Calculated properties

Ta at the Σ7 symmetric tilt GB with (321) boundary plane and [-111] rotation axis in fcc Rh, substituting for Rh 3.4 Å from the boundary plane, one solute atom per 0.81 nm² by r2SCAN (remark: this method missed its lab check) -> segregation energy relative to a substitutional site in bulk Rh (negative = favorable segregation) 0.02 eV